Simulation summary

Task: estimate the B2GP-PLYP-D3(BJ)//ωB97X-D3(BJ) result for gaseous BMe2(StBu) (name: (tert-butanethiolato)dimethylborane) (remark: not checked against measurements).
Answer: vertical ionization energy 9.13 eV and adiabatic ionization energy 8.53 eV

Task: estimate the LDA on r2SCAN+rVV10 geometries result for an unsupported 6-cation-layer (001) slab cleaved from ferroelectric o-Hf0.5Zr0.5O2 (Pca21) (slab with 1 NH3 taken up per side in a 26 Å² cell, c as the polar axis, Hf planes alternating with Zr planes, positive/negative faces defined as cut) (remark: not checked against measurements; the film left that phase as it relaxed, and what it became depends on the search).
Answer: excess energy per surface area (mean of both faces, relative to the crystal and free NH3 at 0 K) 0.715 J/m² and energy relative to the bulk monoclinic (P21/c) phase and free NH3 at 0 K 240.6 meV per cation

Q: What does PBEsol give for the [1-11]-oriented step edge on the (110) face of WSi2 (C11b structure, unreconstructed, one layer high, from the vicinal (2 1 -1) surface with terraces 5.9 Å wide, third lowest-energy edge termination in PBEsol at midway chemical potentials, whose least coordinated atom is W with 5 neighbours, with 1 fewer Si atom per period than the crystal and its terraces would have) (remark: the same calculation in r2SCAN+rVV10 missed its lab check)?
A: The step formation energy per period (chemical potentials midway between the pure elements' limits) is 1955 meV, the step formation energy per length (chemical potentials midway between the pure elements' limits) is 432.6 meV/Å, the step formation energy per period (W-rich, at pure W's chemical potential) is 1619 meV and the step formation energy per period (Si-rich, at pure Si's chemical potential) is 2290 meV.

Q: What does r2SCAN give for an O atom (bonded to 1 In, 1 Ga and 2 Zn; 3.17 Å from the defect) at interstitial H (charge -1; as a hydroxyl; nearest metals Zn at 2.4 Å, In at 2.6 Å, In at 2.6 Å, Zn at 2.8 Å and In at 3.2 Å) in amorphous-phase InGaZnO4 (remark: such values missed their lab check; a learned potential made the glass; it may ionize in a larger cell; metals trap two of the electrons, and in HSE06 such forms are almost never as stable as charge +1; includes a lasting rearrangement of the glass)?
A: The quadrupole coupling C_Q of ¹⁷O is -1.30 MHz and the field-gradient asymmetry η is 0.59.

Q: What does rev-vdW-DF2 give for cyclo[CCHCHCHCHCH] adsorbed on Mo/Si-terminated tetragonal MoSi2(110)?
A: The net Bader charge on the adsorbate is -1.44 e, the work function change on adsorption (one adsorbate per 1.25 nm²) is -0.33 eV and the highest harmonic wavenumber of the adsorbate is 3095 cm-1.

Task: estimate the r2SCAN+rVV10 result for an IrAl(110)/Pca2_1-Hf0.5Zr0.5O2(001)/IrAl(110) heterostructure under short-circuit boundary conditions (8 cation planes thick, ordered alloy, CsCl-type IrAl strained to fit the film, abrupt single-domain model, polarization counted from cubic fluorite, polarized from bottom to top, with one O vacancy in the outermost layer at the bottom interface, one per 79 Å², neutral cell, planes counted from the interface that the polarization points away from) (remark: not checked against measurements).
Answer: mean cation Bader charge in cation plane 7 2.66 e and mean cation Bader charge in cation plane 8 2.44 e

Q: What does CCSD(T)//ωB97X-D3(BJ) give for gaseous TiCl3(NHMe) (name: trichloro(methylamido)titanium) (remark: not checked against measurements; a large triples correction)?
A: The anion vertical detachment energy is 2.40 eV.

Task: estimate the DD-PBE0 result for substitutional N at the O site in amorphous Ga2O3 (per-site values, averaged) (remark: a learned potential made the glass; not checked against measurements, and a related check on crystals missed; a single hole may be bound too weakly).
Answer: effective correlation energy U 0.15 eV

Task: estimate the rev-vdW-DF2 result for the band of the antisymmetric deformation of GeH3 bonded to Ge (4 modes per cell) at the reacting site after the step Ge2H6(g) → GeH3* + GeH3* (at the two atoms of one dimer (bare Ge and bare Ge)) on otherwise H-terminated Si(001)-2×1 (2.4 nm² per periodic cell) (remark: not checked against measurements; the product may have lower forms).
Answer: infrared intensity (per cell, field normal to the surface) 5.2 km/mol

Task: estimate the optB88-vdW//rev-vdW-DF2 result for atomic C adsorbed on Rh(111) precovered with 6.0 O per nm² (1.01 nm² cell) (remark: the same calculation in rev-vdW-DF2 missed its lab check on clean surfaces).
Answer: formation energy (against CH4(g) and H2(g)) 1.87 eV and change in adsorption energy from the clean surface (positive if weaker) 0.40 eV

Task: estimate the r2SCAN+rVV10//rev-vdW-DF2 result for Ru2Si3 (Pbcn).
Answer: formation energy -0.63 eV/atom

Task: estimate the PBEsol + Boltzmann transport result for B2 IrAl (remark: the same calculation in r2SCAN missed its lab check).
Answer: phonon-limited resistivity at 295 K 3.23 μΩ cm, phonon-limited resistivity at 373 K 4.24 μΩ cm and phonon-limited resistivity at 673 K 7.82 μΩ cm